DFT results

SnGe₂O₆ (No. 21) / DFT-PBE / a 5.533 Å / cell length b 9.891 Å / unit-cell parameter c 6.177 Å / mass density 3.536 g/cm^3 / nearest-neighbor distance averaged over all atoms 1.773 Å / shortest Sn–neighbor distance in the first coordination shell 1.949 Å
InAlPSb (No. 25), -0.75% biaxial strain parallel to (010) / DFT-r2SCAN / a 4.181 Å / cell length b 4.307 Å / unit-cell parameter c 5.995 Å / mass density 4.532 g/cm^3 / nearest-neighbor distance averaged over all atoms 2.521 Å / shortest In–neighbor distance in the first coordination shell 2.589 Å
GeBi₂Se₂Te₂ (No. 119), under an applied pressure of 8 GPa / DFT-PBE / a 5.793 Å / unit-cell parameter c 11.55 Å / mass density 7.744 g/cm^3 / nearest-neighbor distance averaged over all atoms 2.844 Å / shortest Se–neighbor distance in the first coordination shell 2.897 Å / maximum first-shell Se–neighbour separation r_max 2.942 Å
Ca2FeO3F (P4/nmm) / PBE+U / a 3.841 Å / unit-cell parameter c 12.35 Å
MnVAs₂ (No. 164) / DFT-PBEsol / a 3.454 Å / unit-cell parameter c 5.781 Å / mass density 7.111 g/cm^3 / nearest-neighbor distance averaged over all atoms 2.448 Å
TaTi2SnSe8 (P2/m) / r2SCAN+D3(BJ) / a 6.452 Å / cell length b 3.599 Å / unit-cell parameter c 12.14 Å / mass density 6.049 g/cm^3 / nearest-neighbor distance averaged over all atoms 2.583 Å / lattice parameter β (conventional cell) 90.38 deg
Gd₂SmPb₃Ge₂ (No. 63) / PBE+U / a 9.933 Å / cell length b 7.969 Å / unit-cell parameter c 10.77 Å
NbSi₃C₂Ge₂ (No. 38), under an applied pressure of 10 GPa / DFT-PBEsol / a 3.590 Å / cell length b 5.959 Å / unit-cell parameter c 10.88 Å / mass density 4.946 g/cm^3 / nearest-neighbor distance averaged over all atoms 1.993 Å / shortest Ge–neighbor distance in the first coordination shell 2.336 Å